First-principles data

[GGA-PBEsol] Y-substituted polar orthorhombic ZrO2 with Y on 6.25% of cation sites and 1.56% of the O sites vacant to compensate it, (001) film, -2% biaxial strain, Zr30Y2O63 SQS cell, single domain, axis 1 = long axis, axis 3 ∥ P (fluorite reference) (remark: not checked against measurements; functionals disagree widely): piezoelectric constant e33 = -0.82 C/m²
[r²SCAN] wurtzite AlN alloyed with Ca and Hf at 16.7% and 16.7% of the cation sites, respectively, (0001) film, +3% biaxial strain, one Al32Ca8Hf8N48 SQS, single-domain (remark: not checked against measurements): piezoelectric constant e33 = 2.41 C/m², piezoelectric constant e31 = -0.43 C/m², piezoelectric constant e15 = -0.09 C/m², piezoelectric constant e31,f of a clamped film = -1.89 C/m²
[r²SCAN] polar orthorhombic (Pca21) HfO2 with N on 1.56% of the anion sites and F on 1.56% of the anion sites, fully relaxed (zero stress), Hf32O62NF supercell, single ferroelectric domain, Voigt axes 1 ∥ long lattice vector and 3 ∥ P counted from fluorite (remark: not checked against measurements): piezoelectric constant e33 = -1.16 C/m², piezoelectric constant e31 = -1.78 C/m², piezoelectric constant e32 = -1.41 C/m², piezoelectric constant e15 = -0.29 C/m², piezoelectric constant e24 = 0.60 C/m²
[DFT-LDA] wurtzite GaN co-doped with Mg on 2.08% of cation sites and O on 2.08% of anion sites, stress-free, Ga47MgN47O SQS supercell, one configuration, monodomain (remark: not checked against measurements): piezoelectric constant e33 = 0.84 C/m², piezoelectric constant e31 = -0.47 C/m², piezoelectric constant e15 = -0.33 C/m², piezoelectric constant e31,f of a clamped film = -0.68 C/m²
[GGA-PBEsol] w-Al0.75Sc0.25N with 6.25% Zr and 2.08% compensating vacancies on the cation sublattice, (0001) film, -3% biaxial strain, one Al32Sc12Zr3N48 SQS, single-domain (remark: not checked against measurements): piezoelectric constant e33 = 1.97 C/m², piezoelectric constant e31 = -0.77 C/m², piezoelectric constant e15 = -0.46 C/m², piezoelectric constant e31,f of a clamped film = -1.83 C/m²
[r²SCAN] Al-substituted polar orthorhombic ZrO2 with Al on 6.25% of cation sites and 1.56% of the O sites vacant to compensate it, (111) film, +1% biaxial strain, Zr30Al2O63 SQS cell, single domain, axis 1 = long axis, axis 3 ∥ P (fluorite reference) (remark: not checked against measurements): piezoelectric constant e33 = -1.10 C/m², piezoelectric constant e31 = -1.88 C/m², piezoelectric constant e32 = -1.90 C/m², piezoelectric constant e15 = -0.33 C/m², piezoelectric constant e24 = 1.12 C/m²
[r²SCAN] wurtzite GaN alloyed with Zn and Si at 16.7% and 16.7% of the cation sites, respectively, (0001) film, +2% biaxial strain, one Ga32Zn8Si8N48 SQS, single-domain (remark: not checked against measurements): piezoelectric constant e33 = 0.94 C/m², piezoelectric constant e31 = -0.17 C/m², piezoelectric constant e15 = -0.15 C/m², piezoelectric constant e31,f of a clamped film = -0.41 C/m²
[GGA-PBEsol] wurtzite Al0.67Sc0.33N co-doped with Ca on 8.33% of cation sites and O on 8.33% of anion sites, stress-free, Al28Sc16Ca4N44O4 SQS supercell, one configuration, monodomain (remark: not checked against measurements): piezoelectric constant e33 = 2.55 C/m², piezoelectric constant e31 = -0.74 C/m², piezoelectric constant e15 = -0.31 C/m², piezoelectric constant e31,f of a clamped film = -2.58 C/m²
[r²SCAN] wurtzite AlN alloyed with Mg and Ti at 25% and 25% of the cation sites, respectively, stress-free, Al24Mg12Ti12N48 SQS supercell, one configuration, monodomain (remark: not checked against measurements): piezoelectric constant e33 = 1.97 C/m², piezoelectric constant e31 = -0.54 C/m², piezoelectric constant e15 = -0.18 C/m², piezoelectric constant e31,f of a clamped film = -1.66 C/m²
[HSE] Eu-substituted polar orthorhombic Hf0.5Zr0.5O2 with Eu on 6.25% of cation sites and 1.56% of the O sites vacant to compensate it, cell and ions relaxed to zero stress, single Hf15Zr15Eu2O63 SQS cell, single-domain state, 1 along the long axis, 3 along P measured from the fluorite phase (remark: not checked against measurements): piezoelectric constant e33 = -1.30 C/m², piezoelectric constant e31 = -1.70 C/m², piezoelectric constant e32 = -1.55 C/m², piezoelectric constant e15 = -0.29 C/m², piezoelectric constant e24 = 0.56 C/m²
[GGA-PBEsol] polar o-HfO2 with 6.25% of the cations replaced by Ti, (111) film, -2% biaxial strain, Hf30Ti2O64 SQS cell, single domain, axis 1 = long axis, axis 3 ∥ P (fluorite reference) (remark: not checked against measurements): piezoelectric constant e33 = -1.66 C/m², piezoelectric constant e31 = -1.36 C/m², piezoelectric constant e32 = -1.59 C/m², piezoelectric constant e15 = -0.20 C/m², piezoelectric constant e24 = 0.79 C/m²
[HSE] polar orthorhombic (Pca2_1) Hf0.5Zr0.5O2, Al on 6.25% of cation sites, compensating O vacancies on 1.56% of O sites, uncompensated O vacancies on 3.12% of O sites, cell and ions relaxed to zero stress, single Hf15Zr15Al2O61 SQS cell, single-domain state, 1 along the long axis, 3 along P measured from the fluorite phase (remark: not checked against measurements): piezoelectric constant e33 = -1.36 C/m², piezoelectric constant e31 = -2.02 C/m², piezoelectric constant e32 = -1.23 C/m², piezoelectric constant e15 = -0.33 C/m², piezoelectric constant e24 = 0.83 C/m²
[r2SCAN+rVV10] Ba-substituted polar orthorhombic ZrO2 with Ba on 3.12% of cation sites and 1.56% of the O sites vacant to compensate it, (001) film, -2% biaxial strain, Zr31BaO63 SQS cell, single domain, axis 1 = long axis, axis 3 ∥ P (fluorite reference) (remark: not checked against measurements; functionals disagree widely): piezoelectric constant e33 = -1.04 C/m²
[r²SCAN] wz-AlN with a cation-site B concentration of 16.7%, (0001) film, +1% biaxial strain, one Al40B8N48 SQS, single-domain (remark: not checked against measurements): piezoelectric constant e33 = 1.46 C/m², piezoelectric constant e31 = -0.37 C/m², piezoelectric constant e15 = 0.05 C/m², piezoelectric constant e31,f of a clamped film = -0.81 C/m²
[GGA-PBEsol] wz-GaN with a cation-site B concentration of 16.7%, (0001) film, -3% biaxial strain, one Ga40B8N48 SQS, single-domain (remark: not checked against measurements): piezoelectric constant e33 = -0.22 C/m², piezoelectric constant e31 = -0.73 C/m², piezoelectric constant e15 = -0.43 C/m², piezoelectric constant e31,f of a clamped film = -0.67 C/m²
[DFT-LDA] Sc-substituted polar orthorhombic Hf0.5Zr0.5O2 with Sc on 6.25% of cation sites and 1.56% of the O sites vacant to compensate it, (001) film, 0% biaxial strain, Hf15Zr15Sc2O63 SQS cell, single domain, axis 1 = long axis, axis 3 ∥ P (fluorite reference) (remark: not checked against measurements): piezoelectric constant e33 = -1.43 C/m², piezoelectric constant e31 = -0.95 C/m², piezoelectric constant e32 = -1.40 C/m², piezoelectric constant e15 = -0.13 C/m², piezoelectric constant e24 = 0.73 C/m²